Formula & Symmetry & System & Theory & Result \\
\hline
Mo3Al & Cmcm & - & LDA & cell volume per atom 15 Å³ per atom \\
CsKPdSi2 & P-6m2 & - & rev-vdW-DF2 & arithmetic mean of the Voigt and Reuss shear moduli 7.82 GPa; aggregate Young's modulus Y (VRH) 20.72 GPa; Hill-averaged Poisson ratio 0.325 \\
MgLi & P-6m2 & - & PBEsol & electronic DOS in a window of about ±0.2 eV centered on the Fermi energy 0.480 states/eV per atom; direction-averaged Drude plasma frequency 6.997 eV; unscreened plasma energy in the basal plane 7.410 eV; c-axis Drude plasma frequency 6.087 eV; ρ × λ (directional average) 9.342 10⁻¹⁶ Ω m²; in-plane ρλ product 8.317 10⁻¹⁶ Ω m² \\
B19 PtTi & Pmma & [100], [010] shear strain component = +2.25% & MEAM (force field) & strain energy Es 2.084 meV/atom; shearing stress 1.873 GPa \\
VCu3Se3Te & R3m & - & LDA & theoretical band gap 0.6 eV \\
VB4 & Immm & - & r2SCAN & electronic DOS in a window of about ±0.2 eV centered on the Fermi energy 0.315 states/eV per atom \\
MgCaSrAsSb & Cmc2_1 & - & r2SCAN & incompressibility 41 GPa \\
Ru4WTi3 & P4/mmm & - & r²SCAN+SOC & electronic DOS in a window of about ±0.2 eV centered on the Fermi energy 0.526 states/eV per atom \\